Compound, System, Functional, Remark, Result
clean Cu(111), "reaction AlMe3 → C3H8Al* + H* (by C-H scission; AlMe3 = trimethylaluminium), 0.88 nm² of surface per supercell", rev-vdW-DF2//r2SCAN+rVV10, not checked against measurements, reaction energy (from the separated reactants to the adsorbed products) -0.43 eV
dissociation of adsorbed CH3CHCH into adsorbed CH2CHCH and H on the Al/Rh-terminated RhAl(110) surface, -, optB88-vdW//rev-vdW-DF2, not checked against measurements, reaction energy (each species adsorbed separately) 0.32 eV
NH3* → NH2* + H* on ethylbenzene-precovered Mo(110) (1.1 molecules/nm²), "1.75 nm² cell, PhEt: ethylbenzene", RPBE//rev-vdW-DF2, not checked against measurements, reaction energy (each species adsorbed separately) -0.68 eV
cyclopentadiene dehydrogenation (C5H6* → C5H5* + H*) on Al/Ir-terminated IrAl(110), -, RPBE//rev-vdW-DF2, not checked against measurements, reaction energy (each species adsorbed separately) 0.18 eV
"cleavage of hydrogen from surface-bound SiH3Br, with SiH2Br and H both staying adsorbed, on C54-TiSi2(111) terminated by silicon", -, rev-vdW-DF2, not checked against measurements; a pose with a barely broken bond is lower, reaction energy (each species adsorbed separately) -0.64 eV
reaction cyclo[C(CF3)CHC(CF3)OSiHO]* → SiHOC(CF3)(CHC(CF3)(O))* on Ir(211), -, rev-vdW-DF2, not checked against measurements, reaction energy (each species adsorbed separately) 0.47 eV
amorphous phase of Na2Si2O5, "reaction Na-O + H2O → Na-OH + H-O of one molecule with one Na-O bond, at a representative 2.23 Å Na–O bond, with the attacked Na coordinated by 5 O, and the leaving O by 1 Si and 3 Na at 97°, 97° and 134° to that bond", r2SCAN on r2SCAN+rVV10 geometries, the same calculation in r2SCAN+rVV10 missed its lab check on reaction energies; a learned potential made the glass; other bonds change too; the search is unsure in glasses with a metal; the attacked bond doesn't fully break, "reaction energy (from the free gas and the empty glass, negative if favourable) 0.58 eV"
the reaction SiI2* → SiI* + I* on Si-terminated TaSi2(10-12), -, r2SCAN+rVV10//rev-vdW-DF2, not checked against measurements; the surface itself rearranges, reaction energy (each species adsorbed separately) -1.05 eV
otherwise clean Si(001)-2x1 strained in plane by −1.5%, "reaction Cl* + H* → HCl(g) (recombinative desorption) at the two atoms of one dimer (Si-Cl and Si-H), slab model with a 2.29 nm² lateral cell", RPBE//r2SCAN+rVV10, not checked against measurements, reaction energy (to the separated products) 2.27 eV
elementary step cyclo[CH(SiI2)CHCHCHCH]* ⟶ cyclo[CH(SiI)CHCHCHCH]* + I* on the Ru/Si-terminated (110) facet of RuSi in the CsCl structure, -, RPBE//rev-vdW-DF2, not checked against measurements, reaction energy (each species adsorbed separately) -0.43 eV
CH2C(CH2)CH2O_ads → TMM_ads + O_ads on the (10-11) face of Ru, tmm: trimethylenemethane, r2SCAN+rVV10//rev-vdW-DF2, not checked against measurements, reaction energy (each species adsorbed separately) -1.10 eV
HI* → H* + I* on Al/Ni-terminated NiAl(110), -, optB88-vdW//rev-vdW-DF2, not checked against measurements, reaction energy (each species adsorbed separately) -1.45 eV